Co4Ge6Ti in I-42m by DFT (r2SCAN) -> reflectivity (450 nm) 48 %, reflectivity (550 nm) 47 %, reflectivity (633 nm) 49 %, reflectivity (650 nm) 49 %
CdGaSm in P-62m by DFT (r2SCAN) -> reflectivity (450 nm) 57 %, reflectivity (550 nm) 57 %, reflectivity (633 nm) 53 %, reflectivity (650 nm) 53 %
SrPdSn3 in I4mm by DFT (r2SCAN) -> reflectivity (450 nm) 58 %, reflectivity (550 nm) 57 %, reflectivity (633 nm) 56 %, reflectivity (650 nm) 56 %
beta-tungsten diphosphide by DFT (r2SCAN) -> reflectivity (450 nm) 45 %, reflectivity (550 nm) 48 %, reflectivity (633 nm) 46 %, reflectivity (650 nm) 46 %
Ga3HfPt4Y2 in P-4m2 by DFT (r2SCAN) -> reflectivity (450 nm) 43 %, reflectivity (550 nm) 49 %, reflectivity (633 nm) 49 %, reflectivity (650 nm) 50 %
As3La4S in Cmmm by r2SCAN+rVV10 -> reflectivity (450 nm) 30 %, reflectivity (550 nm) 31 %, reflectivity (633 nm) 31 %, reflectivity (650 nm) 30 %
Au3Li3Zn2 in Immm by DFT (r2SCAN) -> reflectivity (450 nm) 68 %, reflectivity (550 nm) 75 %, reflectivity (633 nm) 76 %, reflectivity (650 nm) 76 %
PaSe5 in Cmcm by r2SCAN+rVV10 -> reflectivity (450 nm) 35 %, reflectivity (550 nm) 30 %, reflectivity (633 nm) 29 %, reflectivity (650 nm) 29 %
CaPtAuSb2 in P21/m by DFT (r2SCAN) -> reflectivity (450 nm) 45 %, reflectivity (550 nm) 45 %, reflectivity (633 nm) 47 %, reflectivity (650 nm) 48 %
As2CaTa in R-3m by DFT (r2SCAN) -> reflectivity (450 nm) 32 %, reflectivity (550 nm) 30 %, reflectivity (633 nm) 42 %, reflectivity (650 nm) 44 %
HgY in Pm-3m by DFT (r2SCAN) -> reflectivity (450 nm) 53 %, reflectivity (550 nm) 49 %, reflectivity (633 nm) 48 %, reflectivity (650 nm) 48 %
IrNdP in I4_1md by DFT (r2SCAN) -> reflectivity (450 nm) 47 %, reflectivity (550 nm) 48 %, reflectivity (633 nm) 49 %, reflectivity (650 nm) 49 %
Ag3Ba2Pt in Fmmm by DFT (r2SCAN) -> reflectivity (450 nm) 41 %, reflectivity (550 nm) 46 %, reflectivity (633 nm) 44 %, reflectivity (650 nm) 44 %
Hf3Rh4Zn in P4/mmm by DFT (r2SCAN) -> reflectivity (450 nm) 39 %, reflectivity (550 nm) 37 %, reflectivity (633 nm) 38 %, reflectivity (650 nm) 40 %
Nb5Rh2Ta4 in C2/m by DFT (r2SCAN) -> reflectivity (450 nm) 57 %, reflectivity (550 nm) 65 %, reflectivity (633 nm) 67 %, reflectivity (650 nm) 67 %
Ga2IrPd in P4/mmm by DFT (r2SCAN) -> reflectivity (450 nm) 45 %, reflectivity (550 nm) 51 %, reflectivity (633 nm) 50 %, reflectivity (650 nm) 48 %